Simulation summary

[DFT-HSE06] monoclinic HfO2, W_Hf-O_i complex (remark: W_Hf–O_i(-2) is lower with its parts further apart): association energy (positive means attraction) for (W_Hf-O_i)′′ formed from W_Hf^× + O_i′′ = -0.22 eV
[DFT-HSE06] monoclinic ZrO2, Ga_Zr-Ta_Zr complex: association energy (positive means attraction) for Fermi energy at mid-gap = 0.36 eV, association energy (positive means attraction) for neutral defects = 4.15 eV